Sn2Si9C in P3m1, P atom occupying a Si lattice site (site 6 of 9), 1 out of 27 | r2SCAN meta-GGA | substitution energy: 0.46 eV
Cu2PS4 in I-42m, Se atom occupying a P lattice site, 1 out of 8 | SevenNet-l3i5 (machine-learned potential) | substitution energy: 2.20 eV